The band of the bend of CH bonded to two C and Hf (the 2nd highest in wavenumber of 5 such; 2 modes per cell) at the reacting site after the step O-Hf(C5H5)2Cl* + H2O → O-Hf(C5H5)2(OH)* + HCl (earlier: HfCp2Cl2 binds at O-H and loses Cl as HCl) on OH-terminated α-cristobalite SiO2(101) with 4.9 single Si-OH groups per nm² (cell area 1.6 nm²) was studied in GGA-PBEsol (remark: not checked against measurements; another conformer than in r2SCAN+rVV10; the product may have lower forms; rough, from few k-points), where its absolute IR intensity A per cell (E ∥ surface, both directions summed) equals 1.1 km/mol.